Computed values

Formula & System & Theory & Remark & Energy of the overall reaction per atom removed [eV] \\
\hline
ScF3(100) at its sixfold site & reaction Sc* + 3 F* + SiBr4(g) → Sc vacancy + ScF2Br(g) + SiFBr3(g) at a top Sc atom (originally bonded to 6 F), 1.62 nm² cell & r2SCAN+rVV10 & this method missed its lab check on which materials etch; includes a rearrangement of the surface; the vacancy's form may be peculiar to r2SCAN+rVV10 & 4.08 \\